Computed values

At the ωB97X-D3(BJ) level, the reactant adduct in the vapor-phase protolysis step In(CH3)Cl2 + HCl → InCl3 + CH4 (singlet state) shows an In-C bond length (bond that breaks during the reaction) of 2.11 Å, an In-C Mayer bond order (bond broken by the reaction) of 1.09, a H-Cl bond length (bond that breaks during the reaction) of 1.29 Å, a H-Cl Mayer bond order (bond broken by the reaction) of 0.92, a r(In–Cl) for the bond made in the reaction of 2.82 Å and a Mayer bond order of the In–Cl bond formed in the reaction of 0.27.

According to ωB97X-D3(BJ), the reactant adduct in the vapor-phase protolysis step In(CH3)2Cl + HCl → In(CH3)Cl2 + CH4 (singlet state) has an In-C bond length (bond that breaks during the reaction) of 2.12 Å, an In-C Mayer bond order (bond broken by the reaction) of 1.08, a H-Cl bond length (bond that breaks during the reaction) of 1.31 Å, a H-Cl Mayer bond order (bond broken by the reaction) of 0.87, a r(In–Cl) for the bond made in the reaction of 2.89 Å and a Mayer bond order of the In–Cl bond formed in the reaction of 0.26.